Simulation summary

1. Bi3SbO7 in P-1, triclinic, F at the O position (FO), atomic position 2i: 0.47, 0.38, 0.18: HSE06 (1+/1-) transition level above the valence band 2.96 eV, (1+/1-) transition level below the conduction band 0.57 eV
2. K3DyAs2S8(11-1) in C2/c, monoclinic, terminated by a half layer of K over K and S: r2SCAN+rVV10 outward shift δz of outer K atoms with respect to mid-slab -0.21 angstrom
3. CaAg2F4(241) in Cmmm, orthorhombic, terminated by 2 F over CaAg2: r²SCAN surface formation energy 0.3 J m⁻²
4. (YxLa1−x)2O3 (x = 0.375) in Ia-3, cubic, random mixed crystal: r²SCAN mean Y–O NN distance 2.32 angstrom, mean La–O NN distance 2.43 angstrom
5. CaFeGaO4 in Cmcm, (110) surface, ending in half a plane of Ca over 2 O, from the bulk band edges: r2SCAN+U ionization energy 4.2 eV
6. Ba3F8(010) in Cm, monoclinic, terminated by a half layer of BaF2 over F, from the bulk band edges: HSE06 electron affinity (EA) 5.0 eV
7. boron thiophosphate(011) in I222, orthorhombic, terminated by S over S and BP, from the bulk band edges: r2SCAN+rVV10 electron affinity (EA) 3.9 eV
8. ScZrNi4Al2(10-10) in P-6m2, hexagonal, terminated by a half layer of Al over ScNi2: r²SCAN electron work function 3.9 eV
9. orthorhombic SiS2 in Ibam, neutral Si vacancy, Si-rich: r2SCAN+rVV10 variation of the total magnetic moment 0.0 μB
10. γ-indium monoselenide in R3m, rhombohedral, F at the Se position (FSe), at (0, 0, 0.28) on Wyckoff site 3a, growth optimized to form this defect: r2SCAN+rVV10 with HSE06 band edges (remark: further charges may be stable) formation energy ΔE_f with the Fermi level at the center of the bandgap 1.08 eV
11. Th2S5 in Pbcn, orthorhombic, As at the S position (AsS), 8d site (0.1, 0.4, 0.15): r2SCAN with HSE06 band edges (remark: further charges may be stable) full width at half maximum of the emission band at 300 K for electron capture at charge 0 0.35 eV
12. A-lanthana, Zr–vacancy complex (ZrLa–VLa): r²SCAN (remark: the host may rearrange around Zr_La–v_La(0)) metastable (0/1-) acceptor level above the valence band 1.23 eV